DFT results

Formula	Space group	Theory	Incompressibility [GPa]
CuMnSi2P4	#82	r²SCAN	90
calcium magnesium oxide	#166	r²SCAN	136
Ti2CN	#123	r²SCAN	282
Re2Mo4Mg5O24	#2	r²SCAN	11
PbAuLa	#186	r²SCAN	68
MnLiF3	#9	r2SCAN+U	60
MnSc	#123	r²SCAN	62
CuAl2-type Ta2Ni	I4/mcm	r²SCAN	232
NaCa2Ga2N2H	I4/mmm	r²SCAN	66
IrAlMgS4	#74	r²SCAN	104
indium disilicate	#92	r²SCAN	180
Ho3Ni2TaO9	P21/c	r2SCAN+U	183
AlTlGeSiO6	#88	r²SCAN	51
Pt7ScCa2P3	#119	r²SCAN	162
HgNb2O6	Pbcn	r²SCAN	129
ScMg2AgSe4	#65	r2SCAN+rVV10	71
BiSc2S	#166	r²SCAN	80
NiLaO2	#123	r²SCAN	160
Po3Se4	#2	r2SCAN+rVV10	38
NiAs-type SnPt	-	r²SCAN	146
beta-Al2TiO5	Cmcm	r²SCAN	203
V3Cd2AgSr2O12	#142	r²SCAN	96
HfCrSbO6	#102	r2SCAN+U	219
Ca2Zr7O16	R-3	r²SCAN	184
NbAgN2	#166	r2SCAN+rVV10	191
Cu2La4O9	#60	r2SCAN+U	119
Cu2Nd14P6S7	#47	r²SCAN	88
Hf2ScK6Te6Cl3	#162	r2SCAN+rVV10	33
Hf2TiPt3Zn3	Pnma	r²SCAN	148
SnHfZn2N4	#7	r²SCAN	153
AlInZnO4	#63	r²SCAN	176
Sc2BSe	#194	GGA-PBEsol	103